DFT results

formula, case, functional, remark, result
formation of Cl* and H* from HCl* on Si-terminated tetragonal MoSi2(112) precovered with 14.5 × 10¹⁴ O atoms/cm², 1.24 nm² cell, rev-vdW-DF2, "this method missed its lab check on clean surfaces' barriers; the layer has a lower arrangement that the search missed; the surface itself rearranges; the layer rearranges into a higher form than its reference, and a lower one may exist; may include a further rebuilding of the surface", "transition-state energy referenced to the vapor-phase reactant 0.33 eV; TS energy shift, covered minus clean surface, gas-referenced 0.39 eV"
O2* → 2 O* on Cp-precovered Rh(111) (1.9 Cp/nm²), 1.57 nm² cell, optB88-vdW//rev-vdW-DF2, the same calculation in rev-vdW-DF2 missed its lab check on clean surfaces' barriers; any barrier to entering the layer is left out, transition-state energy referenced to the vapor-phase reactant -1.93 eV
decomposition of surface-bound CH4 to surface-bound CH3 and hydrogen adatom on Ru(10-11), -, RPBE//rev-vdW-DF2, -, transition-state energy referenced to the vapor-phase reactant 0.89 eV
*NH3 → *NH2 + *H on Mo(110) predosed with oxygen to 10.7 atoms nm⁻², 1.12 nm² cell, optB88-vdW//rev-vdW-DF2, "the same calculation in rev-vdW-DF2 missed its lab check on clean surfaces' barriers; the layer has a lower arrangement that the search missed; the barrier may be too high, as the path starts above the reactants' lowest state; any barrier to entering the layer is left out", transition-state energy referenced to the vapor-phase reactant -0.12 eV
reaction TiCpCl3* → TiCl3* + (Cp)* on Si-terminated C54-TiSi2(111), -, RPBE//rev-vdW-DF2, DFT didn't follow the whole path, transition-state energy referenced to the vapor-phase reactant 2.10 eV
"loss of one F atom from adsorbed AlFI2 to the Al/Co-terminated CoAl(110) surface, leaving AlI2* and F*", -, RPBE//rev-vdW-DF2, "the barrier may be too low, as DFT didn't follow the whole path", transition-state energy referenced to the vapor-phase reactant -0.29 eV
reaction Ir(C2H4)2(acac)* → Ir(C2H4)(acac)* + C2H4* on Ir(111), acac: acetylacetonate, RPBE//rev-vdW-DF2, it probably has a faster way to split; DFT didn't follow the whole path, transition-state energy referenced to the vapor-phase reactant 0.87 eV